Simulation summary

## non-crystalline SiC hydrogenated to 42 at.% H (cell formula Si40C44H60), reaction Si-CH3 + H2S → Si-SH + CH4 of one molecule with one Si-CH3 bond, at one 1.89 Å Si–C bond chosen for a low-energy product, with the attacked Si bonded to 4 C and the leaving C bonded to 3 H and 1 Si at 104°, 109° and 122° to the bond
r2SCAN on r2SCAN+rVV10 geometries results
remark: barely checked against measurements; the glass is a bond-switching model; probably about 0.2 eV too low, to judge by coupled cluster on molecules; the highest of 2 saddles
transition state energy E_TS (referenced to the free gas and pristine glass): 2.33 eV
transition-state energy above the molecule's lowest state beside the bond: 2.03 eV

## non-crystalline LaAlO3, reaction Al-O + CH3OH → Al-OCH3 + H-O of one molecule with one Al-O bond, at one 1.78 Å bond picked for a low transition state and for a low product, with the attacked Al bonded to 4 O, and the leaving O to 3 Al and 1 La at angles of 91°, 92° and 175° to the bond
r2SCAN on r2SCAN+rVV10 geometries results
remark: barely checked against measurements; a learned potential made the glass; other bonds change too; probably about 0.2 eV too low, to judge by coupled cluster on molecules; the search is unsure in glasses with a metal; the attacked bond doesn't fully break
transition state energy E_TS (referenced to the free gas and pristine glass): 0.96 eV
transition-state energy above the molecule's lowest state beside the bond: 0.40 eV

## non-crystalline Al3O3N, reaction Al-O + NH3 → Al-NH2 + H-O of one molecule with one Al-O bond, mean from a sample of 3 typical bonds
PBE0-D3(BJ) on r2SCAN+rVV10 geometries results
remark: barely checked against measurements; a learned potential made the glass; probably about 0.2 eV too low, to judge by coupled cluster on molecules; the search is unsure in glasses with a metal; at some sites the attacked bond doesn't fully break; at some sites it includes a lasting rearrangement of the glass; at some sites a higher saddle may lie on the way
transition state energy E_TS (referenced to the free gas and pristine glass): 2.96 eV

## non-crystalline GeSe2, reaction Ge-Se + HBr → Ge-Br + H-Se of one molecule with one Ge-Se bond, single site chosen for a low-energy product: bond length 2.44 Å, Ge under attack with 2 Se neighbors, departing Se with 2 Ge neighbors and a bond angle of 94°
PBE0-D3(BJ) on r2SCAN+rVV10 geometries results
remark: barely checked against measurements; a learned potential made the glass; probably about 0.2 eV too low, to judge by coupled cluster on molecules; leaves out any barrier to the bond's final parting
transition state energy E_TS (referenced to the free gas and pristine glass): 0.13 eV
transition-state energy above the molecule's lowest state beside the bond: 0.39 eV